Calculated properties

[PBEsol] MgAu₅Zn₂ (#139), on the lattice of MgAu5Ag2: average nearest-neighbor distance = 2.793 Å, mean distance d_avg of the 12 nearest atoms from the Zn site = 2.814 Å